We ran Boltzmann equation in r2SCAN+U on Cr2Cu5O10 (P-1, no. 2) and found that its r2SCAN+U coherence fraction κC/(κP + κC) at 300 K is 14.32 % and its mode-averaged phonon linewidth normalized by frequency at 300 K in r2SCAN with a Hubbard U correction is 3.9 %.
We ran Boltzmann equation in r2SCAN+U on Dy2NiReO6 (P21/c) and found that its r2SCAN+U coherence fraction κC/(κP + κC) at 300 K is 9.08 % and its mode-averaged phonon linewidth normalized by frequency at 300 K in r2SCAN with a Hubbard U correction is 2.5 %.
When MoVCrO7 (P-1, no. 2) is calculated with Boltzmann equation in r2SCAN+U, the r2SCAN+U coherence fraction κC/(κP + κC) at 300 K is 18.2 % and the mode-averaged phonon linewidth normalized by frequency at 300 K in r2SCAN with a Hubbard U correction is 2.9 %.
We ran Boltzmann equation in r2SCAN+U on Sn3Mg2O8 (P63mc, no. 186) and found that its r2SCAN+U coherence fraction κC/(κP + κC) at 300 K is 3.18 %, its κ_lat anisotropy ratio (max/min) at 300 K from BTE calculations using r2SCAN with a Hubbard U correction is 1.95, its r2SCAN+U BTE phonon thermal conductivity κph in the direction of poorest heat conduction at 300 K is 7.28 W/m-K, its mode-averaged phonon linewidth normalized by frequency at 300 K in r2SCAN with a Hubbard U correction is 1.3 % and its average lattice thermal conductivity at 300 K from the Boltzmann transport equation with r2SCAN+U is 11.91 W/m-K.
We ran Boltzmann equation in r2SCAN+U on AlMoO3 (P21/m) and found that its r2SCAN+U coherence fraction κC/(κP + κC) at 300 K is 0.71 % and its mode-averaged phonon linewidth normalized by frequency at 300 K in r2SCAN with a Hubbard U correction is 0.9 %.
When SrNb4VO12 (P1) is calculated with Boltzmann equation in r2SCAN+U, the r2SCAN+U coherence fraction κC/(κP + κC) at 300 K is 17 % and the mode-averaged phonon linewidth normalized by frequency at 300 K in r2SCAN with a Hubbard U correction is 2.8 %.
When Dy2NiMnO6 (P21/c) is calculated with Boltzmann equation in r2SCAN+U, the r2SCAN+U coherence fraction κC/(κP + κC) at 300 K is 4.94 %, the κ_lat anisotropy ratio (max/min) at 300 K from BTE calculations using r2SCAN with a Hubbard U correction is 1.13 and the mode-averaged phonon linewidth normalized by frequency at 300 K in r2SCAN with a Hubbard U correction is 1.7 %.
When ZrVO4 (P2/c) is calculated with Boltzmann equation in r2SCAN+U, the r2SCAN+U coherence fraction κC/(κP + κC) at 300 K is 5.77 % and the mode-averaged phonon linewidth normalized by frequency at 300 K in r2SCAN with a Hubbard U correction is 1.8 %.
We ran Boltzmann equation in r2SCAN+U on V2FeO6 (C2/c, no. 15) and found that its r2SCAN+U coherence fraction κC/(κP + κC) at 300 K is 22.43 % and its mode-averaged phonon linewidth normalized by frequency at 300 K in r2SCAN with a Hubbard U correction is 4.2 %.
When Mo3Zn2O8 (P63mc, no. 186) is calculated with Boltzmann equation in r2SCAN+U, the r2SCAN+U coherence fraction κC/(κP + κC) at 300 K is 3.37 %, the κ_lat anisotropy ratio (max/min) at 300 K from BTE calculations using r2SCAN with a Hubbard U correction is 1.60, the r2SCAN+U BTE phonon thermal conductivity κph in the direction of poorest heat conduction at 300 K is 7.12 W/m-K, the mode-averaged phonon linewidth normalized by frequency at 300 K in r2SCAN with a Hubbard U correction is 1.3 % and the average lattice thermal conductivity at 300 K from the Boltzmann transport equation with r2SCAN+U is 9.95 W/m-K.
We ran Boltzmann equation in r2SCAN+U on Mn2FeSbO6 (P21/c) and found that its r2SCAN+U coherence fraction κC/(κP + κC) at 300 K is 19.34 % and its mode-averaged phonon linewidth normalized by frequency at 300 K in r2SCAN with a Hubbard U correction is 3.2 %.
We ran Boltzmann equation in r2SCAN+U on LaMoO3 (Pnma) and found that its r2SCAN+U coherence fraction κC/(κP + κC) at 300 K is 7.17 % and its mode-averaged phonon linewidth normalized by frequency at 300 K in r2SCAN with a Hubbard U correction is 2.2 %.
When MnRbIO6 (P312, no. 149) is calculated with Boltzmann equation in r2SCAN+U, the r2SCAN+U coherence fraction κC/(κP + κC) at 300 K is 1.74 % and the mode-averaged phonon linewidth normalized by frequency at 300 K in r2SCAN with a Hubbard U correction is 1.0 %.